Calculated properties

Al3HfNiPt2Ti2 [Amm2, No. 38] by DFT (r2SCAN) -> DOS near EF (about ±0.4 eV) 0.511 states/eV per atom, modulus of rigidity (Hill average) 72.27 GPa, E_VRH 189.4 GPa, Poisson's ratio (Voigt–Reuss–Hill average) 0.310, polycrystalline longitudinal sound velocity 5.277 km/s, transverse elastic wave velocity in the polycrystal 2.767 km/s
DyAgTe2 [P-421m], (001) surface, 4.7 Å film by LDA+U -> net magnetization 1.25 Bohr magnetons per atom
intermetallic Ti2Sn [P63/mmc, No. 194] by DFT (PBEsol) -> E_form -0.41 eV/atom
intermetallic Zr2NbPt9 [P4/mmm, No. 123] by HSE12s (remark: doubtful: the average over energy may be far from the value at the Fermi level itself, and can even change the other way) -> DOS near EF (about ±0.4 eV) 0.500 states/eV per atom
Sc2CoSi2 [C2/m], neutral Sc vacancy (10-fold site), 30-atom cell by r2SCAN+rVV10 -> DOS near EF (about ±0.4 eV) 0.625 states/eV per atom
Ta2Nb4C3 (tantalum niobium carbide) [Cm, No. 8], tungsten substitutional on niobium (site 4 of 4), 1 out of 12 by hybrid DFT (HSE06) -> substitution energy E_sub 0.81 eV
Cu2HfS3 (copper hafnium sulfide) [P21/m, No. 11], (010) surface, t_film = 7.3 Å by hybrid DFT (HSE06) -> surface energy γ 0.42 J/m²
Zr2TiNbN4 [P4mm], (110) surface, 4.4 Å film by hybrid DFT (HSE06) -> computed VBM–CBM gap 0.00 eV
BaSrAl4O8 [P1] by GAM -> CBM effective mass 0.43 m₀
LaPd2Ga2 [P4/nmm], (100) surface, 8.8 Å film by WC -> work function Φ 3.66 eV
RhFeNi2O6 (rhodium iron nickel oxide) [R3, No. 146], neutral iron-on-rhodium antisite defect, pure-element reservoirs, 40-atom supercell by DFT (r2SCAN) -> defect formation energy -1.25 eV
NiV2Se6 [C2/m], S substituting for Se (site 2 of 3), 1 in 18 by PBEsol+DMFT -> largest lasting magnetic moment of any d shell in the paramagnetic regime 0.144 μB, max. instantaneous d moment 1.809 μB
HfN2OZr [I4mm, No. 107] by DFT (PBEsol) -> computed VBM–CBM gap 1.65 eV
FeB-type SiZr, (110) surface, t_film = 6.6 Å by HSE03 -> DOS near EF (about ±0.2 eV) 0.334 states/eV per atom
intermetallic AlCoNiAg [Pmmm, No. 47] by MACE-MPA-0 (machine-learned potential) -> mean atomic volume 13.2 Å3/atom
ordered Sn0.1875Si0.8125 [R3m, No. 160] by DFT (r2SCAN) -> cell parameter a 3.995 Å, lattice parameter c 78.64 Å
AsC2SnTa4 [P-6m2, No. 187] by r2SCAN+SOC (remark: doubtful: it includes the strain energy of another functional's geometry) -> E_form -0.55 eV/atom
AcLaSeTe3Tl2 [Pm, No. 6] by hybrid DFT (HSE06) -> incompressibility 26 GPa
Ti2ZnN [P63/mmc], Au substituting for Ti, 25% Au by SOGGA -> DOS near EF (about ±0.4 eV) 0.371 states/eV per atom
FeSeS [P21/c], (010) surface, 13.8 Å film by r2SCAN+rVV10 -> electron affinity χ 4.81 eV
intermetallic Nb2Ru3Ni3Al4 [P1, No. 1], neutral niobium-on-ruthenium antisite defect (site 1 of 3), 36-site supercell by DFT (PBEsol) (remark: doubtful: it relaxed to a cell whose proportions differ from the given one's by over 8%) -> DOS near EF (about ±0.4 eV) 0.528 states/eV per atom
intermetallic Sc3Cu2Ga9 [Immm, No. 71] by HISS -> DOS near EF (about ±0.4 eV) 0.271 states/eV per atom
intermetallic La6AuIn2 [P-62m, No. 189] by r2SCAN+SOC -> DOS near EF (about ±0.4 eV) 1.245 states/eV per atom
MoSSe3W, indium substitutional on tungsten in a sheet, 1 out of 6 by HSE06+SOC (remark: doubtful) -> electron affinity χ 4.97 eV
LuScO2 (lutetium scandium oxide) [R-3m, No. 166], (11-20) surface, t_film = 3.5 Å by DFT (PBEsol) -> surface energy γ 1.08 J/m²
intermetallic SrScHfPt2 [I-4m2, No. 119], (100) surface, t_film = 4.5 Å by DFT (r2SCAN) -> surface energy γ 1.25 J/m²
Rb2CuAuCl6 (rubidium copper gold chloride) [I4/mmm, No. 139], (100) surface, t_film = 3.5 Å by DFT (r2SCAN) -> surface energy γ 0.18 J/m²
intermetallic SrAu2Ga2Sn [P-3m1, No. 164], (11-20) surface, t_film = 6.8 Å by PET-OMat-S (machine-learned potential) -> surface energy γ 0.52 J/m²
intermetallic Ti5Ni7 [P-3m1, No. 164] by PET-OMat-S (machine-learned potential) -> E_form -0.36 eV/atom
OSeTe [P21/m, No. 11], neutral missing oxygen atom, 24-site supercell by RS-DDH -> computed largest gap near EF 1.371 eV, computed HOMO-LUMO gap 1.371 eV
S6SeZn7 [R3m, No. 160] by OFR2 -> computed largest gap near EF 1.749 eV, computed HOMO-LUMO gap 1.749 eV
Ni5GaSe8 (nickel gallium selenide) [I-4m2, No. 119], neutral nickel self-interstitial, pure-element reservoirs, 28-atom supercell by DFT (PBEsol) -> defect formation energy 0.44 eV